Calculations on wurtzite InN with DFT (PBE) yield a lowest optical phonon at the zone centre (negative if imaginary) of 84.20 cm⁻¹. Calculations on NaTaOH3 (P-1) with PET-OMat-S (machine-learned potential) yield a lowest optical phonon at the zone centre (negative if imaginary) of -331.8 cm⁻¹. Calculations on GaBNP (P-6m2, no. 187) (+0.5% equibiaxial strain in (0001)) with PBE+D3(BJ) yield a lowest optical phonon at the zone centre (negative if imaginary) of 25.51 cm⁻¹. With PET-OMAD-S (machine-learned potential), we obtain for In7As6Sb (I-4m2, no. 119) a lowest optical phonon at the zone centre (negative if imaginary) of 31.31 cm⁻¹. With DFT (PBEsol), we obtain for thortveitite-type In2Ge2O7 (C2/m, no. 12) (+0.5% uniaxial deformation along [001]) a lowest optical phonon at the zone centre (negative if imaginary) of -65.32 cm⁻¹. With DFT (PBE), we obtain for 2H-Au (+1.6% (11-20) biaxial strain, out-of-plane dimension fixed) a lowest optical phonon at the zone centre (negative if imaginary) of 30.21 cm⁻¹. Calculations on LaPrCF (R3m) with SevenNet-l3i5 (machine-learned potential) yield a lowest optical phonon at the zone centre (negative if imaginary) of 68.09 cm⁻¹. With MACE-MPA-0 (machine-learned potential), we obtain for NiPtS2 (P-3m1) a lowest optical phonon at the zone centre (negative if imaginary) of 11.22 cm⁻¹.